Crystal	Space group	Case	Functional	Remark	Result	observed
Hf2CSn MAX phase	-	Sb-for-Sn substitution, 1 out of 8	PBEsol	-	substitution energy E_sub 0.15 eV	-
(010)-oriented GeSc2SeTe3 surface	No. 44	thickness t = 14.5 Å	LDA	-	calculated min. direct gap 0.504 eV	-
(010)-oriented ordered GaAs0.75Sb0.25 surface	No. 8	thickness t = 8.2 Å	SevenNet-l3i5 (machine-learned potential)	-	surface energy σ 0.45 J/m^2	-
ordered TiGe0.5Si1.5	No. 5	-	MACE-MPA-0 (machine-learned potential)	-	cell volume per atom 14.5 A^3/atom	-
Mg4Ge2SnSiN8	No. 1	-	PET-OMAD-S (machine-learned potential)	-	incompressibility 147 GPa	-
LiB2C4	No. 65	neutral vacancy on the B sublattice, 28-atom supercell	PBE	-	average outward displacement of the defect's nearest neighbors 0.113 Å; largest displacement of a host atom 0.217 Å	-
(110)-oriented intermetallic MnNiZn2 surface	No. 123	thickness t = 7.4 Å	PBE	-	calculated bandgap 0.00 eV	-
(100)-oriented ordered Sn0.25Si0.75 surface	No. 51	H-terminated 6.0 Å slab	PET-MAD-S 1.6 (machine-learned potential)	-	E_surf with the bulk solid and H2 molecules as reference states 0.259 J/m^2	-
Bi2Te3 (bismuth telluride)	No. 166	two-dimensional crystal, number of layers: 2	LDA	-	conduction band minimum below the vacuum level 4.64 eV	Bi2Te3 (R-3m): electron affinity = 5.2 eV
(0001)-oriented phenacite-type Ge3N4 surface	-	thickness t = 7.8 Å	MACE-MPA-0 (machine-learned potential)	-	surface energy σ 1.77 J/m^2	-
(11-20)-oriented In2NP surface	No. 156	thickness t = 5.7 Å	LDA	doubtful: it includes the strain energy of another functional's geometry	surface energy σ 0.76 J/m^2	-
Ni2GeSi	P21/m	-	PBE+rVV10L	-	mean density of states in a window of roughly ±0.2 eV centred on E_F 0.318 states/eV per atom	-
(311)-oriented cubic SrF2 surface	No. 225	thickness t = 5.3 Å	PBEsol	-	conduction band minimum below the vacuum level 0.52 eV	-
kotulskite (PdTe)	P63/mmc	neutral Pd vacancy, 32-atom cell, Pd-rich	PBE	doubtful: it includes the strain energy of another functional's geometry	formation energy 0.08 eV	-
Sn2SiGeO8	No. 71	-	HSE06@PBE	-	calculated widest band gap in the vicinity of the Fermi level 3.302 eV; calculated gap between the highest occupied and lowest unoccupied levels 3.302 eV	-
RbTlO (rubidium thallium oxide)	No. 129	P-for-O substitution, 1 out of 8	PBE+D4	doubtful	total magnetization of the cell 1 Bohr magnetons	-
ordered ZnS0.5Se0.5	No. 156	As-for-Se substitution, 25% As doping, +3% biaxial strain in the (0001) plane	r2SCAN	-	calculated widest band gap in the vicinity of the Fermi level 1.608 eV; calculated gap between the highest occupied and lowest unoccupied levels 0.000 eV	-
Pt2InAs (platinum indium arsenide)	No. 31	(100) facet, thickness t = 7.4 Å	LDA	-	work function Φ 4.85 eV	-
InSbSeTe2	No. 160	two-dimensional crystal, 1 monolayer	PBE+D3(BJ)	doubtful	E_vac − E_VBM 5.32 eV	-
HfZrNbN3 (hafnium zirconium niobium nitride)	No. 107	(110) facet, thickness t = 4.5 Å	PBEsol	-	mean density of states in a window of roughly ±0.2 eV centred on E_F 0.447 states/eV per atom	-
Ba2Mg4Pb3Sb (barium magnesium lead antimonide)	No. 115	-	PET-OMat-S (machine-learned potential)	-	θ_D from elastic constants 181.1 K	-
rocksalt CdO	-	P-for-O substitution, 1 out of 16	r2SCAN	doubtful: it includes the strain energy of another functional's geometry	substitution energy E_sub 4.55 eV	-
VSnS2Se2	No. 12	two-dimensional crystal, 1 monolayer	PBE+D3(BJ)	-	ΔH_f -0.43 eV/atom	-
BaSrTiSnO6	Pmm2	neutral O vacancy (next to 1 Ti), 30-atom cell, from the pure elements	LDA	-	formation energy 6.51 eV	-
(100)-oriented intermetallic La3Sc surface	No. 44	thickness t = 7.2 Å	r2SCAN	doubtful: it includes the strain energy of another functional's geometry	surface energy σ 0.80 J/m^2	-
La2AgCuSi2 (lanthanum silver copper silicide)	No. 187	(11-20) facet, thickness t = 4.2 Å	RPBE	doubtful: it includes the strain energy of another functional's geometry	surface energy σ 1.03 J/m^2	-
Bi2Sb2Se3Te3	No. 8	-	PBE+D3(BJ)	-	cell volume per atom 29.8 A^3/atom	-
WMoS2Te2	No. 8	two-dimensional crystal, number of layers: 3	LAK	doubtful	work function Φ 3.04 eV	-
TiNbN2	Pmm2	C substituting for N (next to 4 Nb and 2 Ti), 25% C	WC	-	mean density of states in a window of roughly ±0.4 eV centred on E_F 0.656 states/eV per atom	-
RuO2	Pa-3	(110) surface, 3.4 Å film	AM05	-	work function Φ 5.03 eV	RuO2 (tetragonal, P42/mnm): work function = 5.2 eV
SnSi5 (tin silicide)	No. 44	(010) facet, H-terminated 11.9 Å slab	r²SCAN+rVV10	-	conduction band minimum below the vacuum level 3.62 eV	-
HfZrS4	C2/m	sheet, 3 layers	rev-vdW-DF2	-	calculated min. direct gap 1.100 eV	-